First-principles data

At the r²SCAN+rVV10 level, the band of the rock of CH2 bonded to C and N (mixed with the rock of CH3 bonded to C; the highest in wavenumber of 3 such; 2 modes per cell) at the reacting site after the step O-H* + Hf(NEt2)4 → O-Hf(NEt2)3* + HNEt2 on α-cristobalite SiO2(101) with 4.9 single silanols per nm² (1.6 nm² cell) (remark: not checked against measurements; the product may have lower forms) shows a surface-normal component of the infrared intensity per cell of 11 km/mol.

According to PBEsol on HSE06 geometries, the point defect Cr(Ga) in gallium arsenide (GaAs) (charge -1, spin 2, about Cs symmetry, nucleus: Ga with 4 As at 2.41 to 2.46 Å, 4.07 Å from the atom with the most spin) (remark: the isotropic part lacks core polarization) has a gallium-69 contact hyperfine constant of 48.5 MHz and a Ga-69 dipolar hyperfine constant A_dip (A∥ = A_iso + 2A_dip) of 0.66 MHz.

At the r²SCAN level, the point defect Cu(Ga) in luzonite-type Ga0.75Al0.25As (an ordered alloy) (remark: the spin is unsure) shows a number of unpaired spins in charge state -1 of 1 and a number of unpaired spins in charge state -2 of 0.0.

At the HSE06 level, a single Ni atom adsorbed on a free-standing β-arsenene monolayer shows a preferred charge state when the Fermi level lies at the middle of the band gap of 0.00 e, a highest thermodynamically stable charge state of 1 e and a lowest thermodynamically stable charge state of -1 e.

At the transition-state theory with Eckart tunneling on PBE0-D3(BJ)//ωB97X-D3(BJ) level, the vapor-phase conversion of Ta(CH3)3Cl2 and GeH3 into Ta(CH3)3Cl and GeH3Cl by an abstraction mechanism (remark: not checked against measurements; a structure keeps a stray imaginary mode; strong spin-orbit coupling is left out) shows a log10 k_HPL at 100 °C (k in cm³/molecule/s) of -17.5, a log10 k_HPL at 200 °C (k in cm³/molecule/s) of -16.7, a log10 k_HPL at 300 °C (k in cm³/molecule/s) of -16.1 and a log10 k_HPL at 400 °C (k in cm³/molecule/s) of -15.7.

At the r²SCAN ΔSCF on HSE06 geometries level, an O atom (bonded to 3 Zr at 2.04 to 2.30 Å; 1.7 Å from the defect's centre; 5.6 Å into the amorphous ZrO2 from the interface) at an O vacancy (charge +2; 5.6 Å into the amorphous ZrO2 from the interface) in a stack of amorphous Al2O3 capped with amorphous ZrO2 (remark: atoms' shifts narrowly missed their lab check; one small model of the interface; includes a wider rearrangement of the stack) shows an O 1s core-level shift (CLS) referenced to the same atom in the defect-free cell of -0.17 eV.

According to r²SCAN on HSE06 geometries, the (Ge(Y)–F(O)) defect complex in cubic yttrium oxide (charge -1, spin 1/2, on the Y site with 6 O at a mean 2.28 Å, about C1 symmetry, nucleus: O with 1 Ge at 1.89 Å and 3 Y at 2.25 to 2.40 Å, 1.89 Å from the atom with the most spin) has a ¹⁷O quadrupolar coupling constant CQ of -2.86 MHz and a Voronoi spin population of the atom of 0.052 electrons.

At the HSE06+D3(BJ) level, a •O=Hf2 center near the interface of a-HfO2 with single-layer MoS2 (1.2 Å into the amorphous HfO2 from interface 1) (remark: one site in one model; a metastable level; this method missed its lab check; includes rebonding) shows a mass-weighted displacement ΔQ between charge states +1 and 0 of 8.8 amu^½ Å.

At the r²SCAN on HSE06 geometries level, the (Mn(i)–Au(Si)) defect complex in silicon (Si) (charge 0, spin 2, about Cs symmetry, nucleus: Si with 4 Si at 2.35 to 2.42 Å and 1 Mn at 2.77 Å, 2.77 Å from the atom with the most spin) (remark: sensitive to the k-mesh; the isotropic part lacks core polarization) shows an isotropic part of the ²⁹Si hyperfine tensor of -4.00 MHz and an A_dip(²⁹Si) (A∥ = A_iso + 2A_dip) of -1.19 MHz.

According to HSE06, the (H(i)–Al(Si)) defect complex in 3C-silicon carbide [F-43m, #216] (in its lowest form at each charge) (remark: not checked against measurements) has a ΔE^f (q = 0, hydrostatic, ΔV/V0 = -1.5%) of 129 meV, a ΔE^f (q = 0, hydrostatic, ΔV/V0 = +1.5%) of -130 meV, an E_f(ε) − E_f(0) for charge state q = 0, biaxial strain ε = -2% in the (001) plane, most favorable orientation of 144 meV, an E_f(ε) − E_f(0) for charge state q = 0, biaxial strain ε = +2% in the (001) plane, most favorable orientation of -280 meV, a change in defect formation energy at -1% strain under uniaxial stress along [110] for charge state 0, most favorable orientation of 15 meV and a change in defect formation energy at +1% strain under uniaxial stress along [110] for charge state 0, most favorable orientation of -93 meV.

According to RPBE on r²SCAN geometries, Sc diffusing by the vacancy mechanism in nickel monoaluminide (NiAl) [Pm-3m, #221] (on Al's site, paired with a vacancy of Al) (remark: not checked against measurements; an upper bound; activation energies built on it missed their lab check) has a migration barrier in all three dimensions of 1.86 eV and a highest saddle-point energy for solute jumps, relative to the most stable solute–vacancy pair of 1.04 eV.

According to r²SCAN, interstitial Ca (Ca(i)) diffusion in cubic scandium oxide [Ia-3, #206] (path: the lowest for long-range travel, charge +2) (remark: a rival form or path lies close; not checked against measurements) has a migration energy Em at ΔV/V0 = -1.5% (hydrostatic) of 2.347 eV, a migration energy Em at ΔV/V0 = +1.5% (hydrostatic) of 2.157 eV, a migration energy at -2% biaxial strain in the (001) plane for the most favorable orientation of 2.253 eV, a migration energy at +2% biaxial strain in the (001) plane for the most favorable orientation of 1.860 eV, a migration energy at -1% strain under uniaxial stress along [110], most favorable orientation of 2.172 eV and a migration energy at +1% strain under uniaxial stress along [110], most favorable orientation of 2.110 eV.

At the r²SCAN level, an O atom (bonded to 1 Ga and 3 Zn; 2.86 Å from the defect) at an O vacancy (charge 0; the missing O was bonded to 1 Ga and 2 Zn; nearest metals Zn at 1.6 Å, Zn at 1.6 Å, Ga at 1.6 Å, Zn at 3.3 Å and Zn at 3.4 Å) in amorphous gallium-zinc oxide (1:2 Ga:Zn) (remark: not checked against measurements; a learned potential made the glass; with the core hole its sign may differ) shows an initial-state O 1s core-level shift (CLS) from the mean O binding energy in the defect-free film of -0.18 eV and an initial-state contribution to the O 1s binding energy shift, referenced to the same atom with no defect present of -0.17 eV.

At the B3LYP-D4/C-PCM with no outer waters level, [Ba(NO3)(OH)(H2O)7] in water (roughly tricapped trigonal prismatic, singlet, ligand bound by 1 O; ligand, in any protonation state: nitrate) shows an O-H bond distance (most positive H) of 0.970 Å, a zero-point vibrational energy of 510.6 kJ/mol and a number of atoms coordinated to Ba of 9.

At the r²SCAN level, a Zn atom (bonded to 4 O; to 5 O without the defect; 3.35 Å from the defect) at an O vacancy with one H 2.1 Å away (charge -1; as H on metal; the missing O was bonded to 2 Ga and 1 Zn; the metals nearest to the vacant site are Ga at 1.4 Å, Ga at 1.4 Å, Zn at 2.1 Å, In at 3.1 Å and Zn at 3.1 Å) in amorphous mixed oxide of indium, gallium and zinc in the atomic proportions 1:1:2 (remark: such values missed their lab check; a learned potential made the glass; metals trap two of the electrons, and in HSE06 such forms are almost never as stable as charge +1) shows a ⁶⁷Zn quadrupolar coupling constant C_Q of -18.5 MHz and an EFG tensor asymmetry of 0.87.

According to optB88-vdW//rev-vdW-DF2, the reaction SiH2I2* → SiHI2* + H* on Ni/Si-terminated NiSi(111) precovered with 1.9 Me-amd per nm² (1.54 nm² cell, Me-amd: N,N'-dimethylacetamidinate) (remark: the same calculation in rev-vdW-DF2 missed its lab check on clean surfaces' barriers; the layer rearranges into a higher form than its reference, and a lower one may exist; the search may have missed a lower arrangement of the layer; getting through the layer probably has a higher barrier; only an estimate, as no saddle converged) has a transition-state energy relative to the separately adsorbed products of 1.54 eV and an Ea,app (from the gas-phase reactant) of -0.47 eV.

At the ωB97M-V/SMD//B3LYP-D4 level, the first intermediate in the aqueous cleavage of the Zr-O bond of ZrF3-OSi(OH)3 (a cluster model of a silicate of Zr) by HCl (3 further explicit waters, etchant at 1 mol/L, its parts already together, a path on which the metal first binds the new group; at this point: with the bond whole and a new group other than water on the metal) shows a WBI of the Zr–O bond to the leaving group of 0.73, an intrinsic atomic orbital partial charge on the central zirconium atom of 1.75 e, an IAO partial charge of the leaving oxygen atom of -0.95 e and a bond order (Wiberg) of the new Zr–Cl linkage of 0.63.

At the r²SCAN level, an O vacancy near the interface of SiO2 on Si3N4 (model 2) (3.2 Å into the amorphous SiO2 from interface 1, at a site bonded to 2 Si) (remark: one site in one model; a metastable level in HSE06; the same calculation in HSE06 missed its lab check) shows a (+2/+1) charge transition level above the VBM of amorphous Si3N4 of 0.10 eV.

At the RPBE level, a single molybdenum adatom at an A-type step, with its square microfacet, on Zr(0001) (remark: the same calculation in r2SCAN+rVV10 missed its lab check on metal adatoms; the slab's magnetism may be an artefact) shows an adatom adsorption energy at the lower step edge, referenced to the isolated atom (negative if bound) of -5.058 eV.

At the ωB97M-V/SMD//B3LYP-D4 level, Ge–Se bond cleavage in GeH2(OH)-SeGeH3 (a cluster model of GeSe) by H3PO4 in aqueous solution (3 further explicit waters, etchant at 1 mol/L, direct path with no adduct) (remark: this method missed its lab check; no saddle was found, so a constrained structure stands in for it) shows an electronic energy of the transition state relative to the separated reactants (Ge-O forms and Ge-Se breaks) of 21.7 kJ/mol.

At the r²SCAN+rVV10 level, the band of the antisymmetric C-H stretch of CH3 bonded to N (the lower in wavenumber of 2 such; 9 modes per cell) at the reacting site after the step O-H* + Hf(NMe2)4 → O-Hf(NMe2)3* + HNMe2 on β-Si3N4(0001) covered with OH (6.0 nm⁻²) and NH (6.0 nm⁻²) (1.5 nm² cell) (remark: not checked against measurements; the product may have lower forms) shows a surface-normal component of the infrared intensity per cell of 120 km/mol.

According to PBEsol at r²SCAN's lattice, the (Ti(Hf)–C(O)) defect complex in ordered Hf0.5Zr0.5O2 [Pc, #7] (polar orthorhombic phase, Hf and Zr in alternate (001) planes, charge -2, at a 4-fold site of O, C1 symmetry) has a bond length r(C–Ti) in the defect centre of 1.886 Å.

At the RPBE level, W solute atom at the [1-10]-axis Σ11 symmetric tilt CSL boundary on the (332) plane of fcc Cu (one solute atom per 1.20 nm²) (remark: the same calculation in r2SCAN missed its lab check) shows a segregation energy at the preferred site with respect to the substitutional position in bulk Cu (negative = exothermic) of -0.09 eV.

According to rev-vdW-DF2, the reaction TaCp2(NH)* → TaCp2N* + H* on N-terminated ε-TaN(10-11) has a stretched N-H bond length in the TS geometry (bond breaking) of 1.40 Å, a ν_imag of the transition state (magnitude, slab frozen) of 1436 cm^-1, a net adsorbate charge at the transition state from Bader analysis of -1.06 e and a ZPE difference between transition state and initial state of -0.17 eV.